Calculated properties

At the HSE06-D3(BJ)//r²SCAN+rVV10 level, (2,4-dimethylpentadienyl)(ethylcyclopentadienyl)ruthenium adsorbed on a full inhibitor layer of acetic acid (bound by AcOH + OH* → C2H3O2* + H2O; 0.7 per nm²) on methyl-functionalized amorphous SiO2 (model of SiOCH) with 2.8 Si-CH3/nm² and 1.4 OH/nm² (1.45 nm² supercell) (remark: not checked against measurements; one patch of a glass that a learned potential made; the slab may have a lower form) shows a molecular ΔE_ads (negative for binding) of -0.79 eV.